Computed values

formula, case, theory, remark, result
amorphous Ga-Zn-O with Ga:Zn = 1:2, "Zn atom (bonded to 4 O; 2.85 Å from the defect) at interstitial H (charge -1; as H on metal; nearest metals Zn at 1.6 Å, Zn at 1.7 Å, Ga at 2.5 Å, Zn at 2.9 Å and Zn at 2.9 Å)", LAK on r²SCAN geometries, such values missed their lab check; a learned potential made the glass; usually not the lowest form at this charge; includes a lasting rearrangement of the glass, electric quadrupole interaction constant C_Q(⁶⁷Zn) 24.8 MHz
amorphous In-Zn oxide (In:Zn = 1:5), "Zn atom (neighbours O at 1.89, 1.90 and 1.91 Å; nearest metal Zn at 2.85 Å; 3.72 Å from the defect) at an O vacancy (charge +2; the missing O was bonded to 1 In and 3 Zn; nearest metals Zn at 1.7 Å, Zn at 1.9 Å, Zn at 2.5 Å, In at 2.7 Å and Zn at 3.3 Å)", LAK on r²SCAN geometries, such values missed their lab check; a learned potential made the glass; includes a lasting rearrangement of the glass, electric quadrupole interaction constant C_Q(⁶⁷Zn) 52.7 MHz; EFG asymmetry parameter η 0.11
amorphous Ga-Zn oxide (Ga:Zn = 1:5), "Zn atom (bonded to 3 O at 1.82 to 1.96 Å), defect-free, quenched sample 7", r²SCAN with semicore states, such values missed their lab check; a learned potential made the glass, electric quadrupole interaction constant C_Q(⁶⁷Zn) 57.1 MHz